Simulation summary

At the r2SCAN+rVV10 level, Pb₂US₄ [Pbam] shows an electrons per atom (filled shells, S 3p) of 4.6 and a band centre from the valence band top (filled shells, S 3p) of -2.94 eV.